First-principles data

| Formula | Space group | System | Method | Remark | Result |
|---|---|---|---|---|---|
| TlSeS | C2, no. 5 | (20-1)-oriented surface | r2SCAN+rVV10 | - | surface energy 0.32 J/m2 |
| Mn3As | Cmcm | - | r2SCAN meta-GGA | - | magnetic moment per atom 0.00 μB/atom |
| Mg₂Co₅B₄ | Fmmm, no. 69 | - | r2SCAN meta-GGA | - | mass per unit volume 5.74 g/cm³; formation energy ΔEcp relative to the most competing phases 33 meV/atom; cohesion energy 4.90 eV per atom; DOS at the Fermi level 0.23 per eV per atom |
| Li₃Sc₅Se₈ | R-3m, no. 166 | - | r2SCAN+rVV10 | - | mean atomic volume 20.0 Å^3/atom |
| ZrWO4 | P2/c | - | r2SCAN meta-GGA | - | mean atomic volume 12.1 Å^3/atom |
| YInS₃ | Pnma, no. 62 | (111)-oriented surface | r2SCAN meta-GGA | perhaps lowered by a distortion | surface energy 0.65 J/m2 |
| NaCaAs₃O₉ | P-1, no. 2 | - | r2SCAN+rVV10 | - | enthalpy of formation -1.81 eV per atom |
| Ni₇O₈ | Fm-3m, no. 225 | - | r2SCAN meta-GGA | - | K0 194 GPa |